- sapphire (alumina), Cd_Al, charge -1, atom: Al with 6 O at 1.90 to 1.93 Å, 2.9 Å from the defect: HSE06 ΔSCF on r2SCAN geometries (remark: such values missed their lab check, which had only other elements) core-level Al 2p binding-energy shift (relative to the perfect crystal) -0.62 eV